With DD-PBE0 on HSE06 geometries, we obtain for a defect pair of a substitutional indium impurity and a substitutional gold impurity in diamond cubic silicon (charge -1, spin 1/2, about Cs symmetry, nucleus: Si with 4 Si at 2.35 to 2.37 Å, 2.36 Å from the atom with the most spin, mean of 2 alike) (remark: the isotropic part lacks core polarization) an isotropic hyperfine constant a(²⁹Si) of -12.3 MHz and an anisotropic ²⁹Si hyperfine constant b (A∥ = a + 2b) of -3.50 MHz. With PBEsol on HSE06 geometries, we obtain for a defect pair of an oxygen substitutional on carbon and an aluminum substitutional on silicon in 4H-silicon carbide (4H polytype, charge 0, spin 1/2, on the hexagonal site of C and the quasi-cubic site of Si, about C1 symmetry, nucleus: Si with 4 C at 1.87 to 1.89 Å, 2.9 Å from the atom with the most spin, the 3rd highest in isotropic coupling's size of 3 such) (remark: the isotropic part lacks core polarization) an isotropic hyperfine constant a(²⁹Si) of -23.3 MHz and an anisotropic ²⁹Si hyperfine constant b (A∥ = a + 2b) of -1.74 MHz. With r²SCAN on HSE06 geometries, we obtain for a defect pair of a phosphorus substitutional on silicon and a phosphorus substitutional on germanium in zinc blende SiGe [F-43m] (an ordered alloy, charge +1, spin 1/2, about C3v symmetry, nucleus: Si with 4 Ge at 2.39 to 2.40 Å, 3.87 Å from the atom with the most spin, mean of 3 alike) (remark: rough, as it's sensitive to the k-mesh; the isotropic part lacks core polarization) an isotropic hyperfine constant a(²⁹Si) of -22.5 MHz and an anisotropic ²⁹Si hyperfine constant b (A∥ = a + 2b) of -1.70 MHz. Calculations on a defect pair of a vacancy on the oxygen sublattice and a sulfur substitutional on oxygen in alpha-quartz silicon dioxide (charge +1, spin 1/2, about C1 symmetry, nucleus: Si with 4 O at 1.58 to 1.81 Å, part of the defect, 4.5 Å from the atom with the most spin) with DD-PBE0 on HSE06 geometries (remark: this charge is never the stable one; the isotropic part lacks core polarization) yield an isotropic hyperfine constant a(²⁹Si) of 0.08 MHz and an anisotropic ²⁹Si hyperfine constant b (A∥ = a + 2b) of -0.22 MHz.